| crystal | symmetry | system | functional | ground-state q_Bader(Ge) [e] | defect-induced change in the Bader charge on germanium [e] |
|---|---|---|---|---|---|
| diamond-cubic Ge | Fd-3m | C on Ge's site next to In on Ge's site, at the measured lattice, charge -1, atom: Ge with 1 C at 2.05 Å and 3 Ge at 2.48 to 2.51 Å, 2.1 Å from the defect | r²SCAN | 0.37 | 0.37 |